Computed values

DD-r2SCAN predicts that a pair made of Mg substituting for Si and Mg substituting for Si in α-quartz SiO₂ (global-minimum configuration found for each charge state) (remark: the supercell may bias an open shell's anisotropy; depends on the cell's size; not checked against measurements) has a lowest principal value of the force dipole tensor at defect charge q = -1, Fermi level at the top of the valence band (positive when it dilates the crystal) of -3.1 eV, an intermediate principal value of the elastic dipole tensor (positive = expansive) for charge state -1, Fermi level at the VBM of 7.2 eV and a largest principal value of the elastic dipole tensor in charge state -1 with the Fermi level at the VBM (positive for lattice expansion) of 14.5 eV. ωB97X-D3(BJ) gives the activated complex through which WOCl₄ and In(CH₃)₃ exchange ligands in the gas phase to form WO(CH₃)Cl₃ and In(CH₃)₂Cl (spin multiplicity 1, reaction step 2/2) an unsigned imaginary frequency νi of 55 cm⁻¹ and a Hirshfeld charge of the first reactant fragment of -0.18 e. r2SCAN+rVV10 gives the reaction H(g) + NH2* → NH* + H2(g) (abstraction by a radical) at a surface C atom at a step's edge on 4H-SiC(0001) with single-bilayer steps and hydrogen passivation everywhere but the reaction site (neighbouring C site occupied by H, cell area 2.62 nm²) a TS distance between the two H atoms that become bonded of 1.01 Å, a TS bond length of the N–H bond that is cleaved of 1.20 Å and a lower bound on the TS imaginary frequency of 1341 cm⁻¹. r2SCAN on HSE06 geometries predicts that a pair made of a Be interstitial and Mn substituting for Ga in GaN (charge +2, spin 2, about Cs symmetry, nucleus: N with 1 Mn at 1.93 Å and 3 Ga at 1.97 to 1.98 Å, 1.93 Å from the atom with the most spin) has a quadrupolar coupling constant CQ for nitrogen-14 of 0.99 MHz and a site spin magnetisation (Voronoi-cell integration) of -0.056 electrons. DFT (r2SCAN) gives an O atom (bonded to 3 Ga; to 2 Ga and 1 Zn without the defect; 2.11 Å from the defect) at an O vacancy (charge +2; the missing O was bonded to 3 Ga; nearest metals Ga at 1.9 Å, Ga at 1.9 Å, Ga at 2.1 Å, Ga at 3.2 Å and Zn at 3.5 Å) in gallium zinc oxide (amorphous, 2 Ga per 1 Zn) (remark: not checked against measurements; a learned potential made the glass; includes a lasting rearrangement of the glass; without the cell's charged background, about 0.2 eV higher per unit of positive charge; with the core hole its sign may differ) an initial-state ΔBE(O 1s) vs. the O mean in the defect-free film of 0.84 eV and an initial-state O 1s core-level shift (CLS) from the same atom's binding energy in the pristine structure of 0.72 eV. r2SCAN on HSE06 geometries gives Lu on Hf's site next to Y on Hf's site in monoclinic HfO2 (P21/c) (charge -1, spin 1/2, about C1 symmetry, nucleus: O with 2 Hf at 1.99 to 2.11 Å and 1 Y at 2.17 Å, 2.92 Å from the atom with the most spin) (remark: this charge is never the stable one; in a test radical the isotropic part was over 25% off the all-electron value) a ¹⁷O isotropic hyperfine coupling constant of -7.61 MHz and an A_dip(¹⁷O) (A∥ = A_iso + 2A_dip) of -6.41 MHz. hybrid DFT (HSE06) gives an O vacancy with added SH near the interface of amorphous SiO2 on amorphous InGaZnO4 (1.3 Å into the amorphous InGaZnO4 from interface 1) (remark: one site in one model; the passivant doesn't stay bonded at the defect) a net spin magnetic moment in charge state +4 of 1 μB and a largest Hirshfeld atomic magnetic moment, on S, in charge state +4 of 0.66 μB. DD-r2SCAN predicts that Sn substituting for Zn in ZnTe (global-minimum configuration found for each charge state) (remark: not checked against measurements) has a (0/1+) charge transition level above the VBM of 1.15 eV, a rate of change with pressure of ET − EV for the (+1/0) level of 19 meV/GPa and a rate of change with pressure of EC − ET for the (+1/0) level of 87 meV/GPa.